formula; space group; method; result
orthorhombic ScTaNi₂Pt₄; Pmm2, no. 25; r²SCAN; resistivity times mean free path along worst axis 26.4 ×10⁻¹⁶ Ω m²
tetragonal TiRhPtSn; I4̄m2, no. 119; r²SCAN; "resistivity times mean free path along worst axis 36.3 ×10⁻¹⁶ Ω m²; spin polarisation of current 27 %"